Calculated properties

non-polar orthorhombic HfO2 (space group Pbcn) doped with 6.25 cat.% Nd and charge-balanced by oxygen vacancies on 1.56% of oxygen sites (polar-phase (111) in-plane lattice, ε_∥ = +2%, this phase in its lowest-energy epitaxial orientation, single quasirandom Hf30Nd2O63 supercell) was studied in r²SCAN+rVV10 (remark: not checked against measurements), where its smallest pseudocubic lattice constant equals 5.047 Å, its intermediate pseudocubic lattice parameter equals 5.206 Å and its largest pseudocubic lattice parameter equals 5.500 Å. tetragonal (P42/nmc) ZrO2 co-doped with 6.25 at.% Ge and 6.25 at.% Sn (cation basis) (0 GPa, Zr28Ge2Sn2O64 quasirandom supercell, single configuration) was studied in DFT-PBEsol (remark: not checked against measurements), where its smallest pseudocubic lattice constant equals 5.055 Å, its intermediate pseudocubic lattice parameter equals 5.063 Å and its largest pseudocubic lattice parameter equals 5.210 Å. Within DFT (r2SCAN), Y-substituted Pbca HfO2 (antipolar orthorhombic), Y/(all cations) = 6.25%, compensating O vacancy site fraction = 1.56% (polar-phase (111) in-plane lattice, ε_∥ = -1%, this phase in its lowest-energy epitaxial orientation, single quasirandom Hf30Y2O63 supercell) (remark: not checked against measurements) is found to have a smallest pseudocubic lattice constant of 5.030 Å, an intermediate pseudocubic lattice parameter of 5.068 Å and a largest pseudocubic lattice parameter of 5.219 Å. tetragonal (P42/nmc) ZrO2 with Ag on 6.25% of the cation sites and compensating vacancies on 4.69% of the O sites (stress-free, one quasi-random Zr30Ag2O61 cell) was studied in DFT (r2SCAN) (remark: not checked against measurements; the tetragonal cell has distorted in this method), where its smallest pseudocubic lattice constant equals 5.124 Å. Within r²SCAN+rVV10, Ca-substituted Pbca Hf0.5Zr0.5O2 (antipolar orthorhombic), Ca/(all cations) = 6.25%, compensating O vacancy site fraction = 3.12% (polar-phase (111) in-plane lattice, ε_∥ = +2%, this phase in its lowest-energy epitaxial orientation, single quasirandom Hf15Zr15Ca2O62 supercell) (remark: not checked against measurements) is found to have a smallest pseudocubic lattice constant of 5.066 Å, an intermediate pseudocubic lattice parameter of 5.142 Å and a largest pseudocubic lattice parameter of 5.297 Å. Lu-substituted Pbca Hf0.5Zr0.5O2 (antipolar orthorhombic), Lu/(all cations) = 6.25%, compensating O vacancy site fraction = 1.56% (polar-phase (111) in-plane lattice, ε_∥ = -2%, this phase in its lowest-energy epitaxial orientation, single quasirandom Hf15Zr15Lu2O63 supercell) was studied in DFT (r2SCAN) (remark: not checked against measurements), where its smallest pseudocubic lattice constant equals 5.001 Å, its intermediate pseudocubic lattice parameter equals 5.072 Å and its largest pseudocubic lattice parameter equals 5.219 Å. Within DFT (r2SCAN), the antipolar Pbca phase of ZrO2 with Sr and Ta substituted on 6.25% and 12.5% of the cation sites, respectively (0 GPa, Zr26Ta4Sr2O64 quasirandom supercell, single configuration) (remark: not checked against measurements) is found to have a smallest pseudocubic lattice constant of 5.059 Å, an intermediate pseudocubic lattice parameter of 5.113 Å and a largest pseudocubic lattice parameter of 5.280 Å. antipolar orthorhombic (Pbca) ZrO2 with La on 6.25% of the cation sites and Cl on 3.12% of the anion sites (stress-free, one quasi-random Zr30La2O62Cl2 cell) was studied in r²SCAN+rVV10 (remark: not checked against measurements), where its smallest pseudocubic lattice constant equals 5.096 Å, its intermediate pseudocubic lattice parameter equals 5.151 Å and its largest pseudocubic lattice parameter equals 5.326 Å. Within DFT (r2SCAN), Gd-substituted Pbca HfO2 (antipolar orthorhombic), Gd/(all cations) = 12.5%, compensating O vacancy site fraction = 3.12% (polar-phase (001) in-plane lattice, ε_∥ = +2%, this phase in its lowest-energy epitaxial orientation, single quasirandom Hf28Gd4O62 supercell) (remark: not checked against measurements) is found to have a smallest pseudocubic lattice constant of 5.003 Å, an intermediate pseudocubic lattice parameter of 5.179 Å and a largest pseudocubic lattice parameter of 5.379 Å. Within DFT-PBEsol, polar Pca2₁ HfO2 containing Be on 3.12% of cation sites together with compensating O-site vacancies on 1.56% of O sites (polar-phase (001) in-plane lattice, ε_∥ = +2%, this phase in its lowest-energy epitaxial orientation, single quasirandom Hf31BeO63 supercell) (remark: not checked against measurements) is found to have a smallest pseudocubic lattice constant of 4.965 Å, an intermediate pseudocubic lattice parameter of 5.133 Å and a largest pseudocubic lattice parameter of 5.334 Å. Within DFT (r2SCAN), polar Pca2₁ HfO2 containing Sr on 6.25% of cation sites together with compensating O-site vacancies on 3.12% of O sites (polar-phase (001) in-plane lattice, ε_∥ = +2%, this phase in its lowest-energy epitaxial orientation, single quasirandom Hf30Sr2O62 supercell) (remark: not checked against measurements) is found to have a smallest pseudocubic lattice constant of 4.994 Å, an intermediate pseudocubic lattice parameter of 5.136 Å and a largest pseudocubic lattice parameter of 5.379 Å. antipolar orthorhombic (Pbca) HfO2 with N on 1.56% of the anion sites and H on 1.56% of the anion sites (no external stress, supercell composition Hf32O62NH) was studied in r²SCAN+rVV10 (remark: not checked against measurements), where its smallest pseudocubic lattice constant equals 4.991 Å, its intermediate pseudocubic lattice parameter equals 5.055 Å and its largest pseudocubic lattice parameter equals 5.218 Å. antipolar orthorhombic (Pbca) Hf0.75Zr0.25O2 with Mg on 6.25% of the cation sites and compensating vacancies on 3.12% of the O sites (stress-free, one quasi-random Hf23Zr7Mg2O62 cell) was studied in DFT-PBEsol (remark: not checked against measurements), where its smallest pseudocubic lattice constant equals 5.002 Å, its intermediate pseudocubic lattice parameter equals 5.077 Å and its largest pseudocubic lattice parameter equals 5.187 Å. Within hybrid DFT (HSE06), tetragonal (P42/nmc) Hf0.75Zr0.25O2 with Sc on 12.5% of the cation sites and compensating vacancies on 3.12% of the O sites (stress-free, one quasi-random Hf21Zr7Sc4O62 cell) (remark: not checked against measurements; the tetragonal cell is distorted, and is tetragonal only on average) is found to have a smallest pseudocubic lattice constant of 5.072 Å, an intermediate pseudocubic lattice parameter of 5.074 Å and a largest pseudocubic lattice parameter of 5.140 Å. HfO2:(Al,Ta) in the polar Pca2₁ phase, on 6.25% and 6.25% of cation sites respectively (polar-phase (001) in-plane lattice, ε_∥ = +2%, this phase in its lowest-energy epitaxial orientation, single quasirandom Hf28Al2Ta2O64 supercell) was studied in DFT-PBEsol (remark: not checked against measurements), where its smallest pseudocubic lattice constant equals 4.932 Å, its intermediate pseudocubic lattice parameter equals 5.080 Å and its largest pseudocubic lattice parameter equals 5.334 Å. Within DFT (LDA), the polar Pca2₁ phase of Hf0.5Zr0.5O2 with 12.5 cat.% Ce (polar-phase (111) in-plane lattice, ε_∥ = 0%, this phase in its lowest-energy epitaxial orientation, single quasirandom Hf14Zr14Ce4O64 supercell) (remark: not checked against measurements) is found to have a smallest pseudocubic lattice constant of 5.057 Å, an intermediate pseudocubic lattice parameter of 5.082 Å and a largest pseudocubic lattice parameter of 5.224 Å.